{"compound": "thermal ALD of Cu on Cu(111) from Cu(dmap)2, then CH3CH2I, then H2", "system": "doses: 10 Pa for 2 s then 100 Pa for 10 s then 100 Pa for 10 s, with 5 s purges, dmap: 1-dimethylamino-2-propoxide", "method": "a mean-field microkinetic model on r²SCAN+rVV10//rev-vdW-DF2 (worse than guessing on published processes)", "remark": "this model missed its lab check; deposition by the precursor itself is probably false at low temperatures; the precursor already loosens a ligand as it lands; the model has no sink for the precursor's carbon, so any that stays limits growth; unlimited, CVD-like growth from an endless supply of gas", "net Cu deposition per ALD cycle at 100 °C [atoms/nm²]": 330, "net Cu deposition per ALD cycle at 200 °C [atoms/nm²]": 5500, "net Cu deposition per ALD cycle at 300 °C [atoms/nm²]": 82000}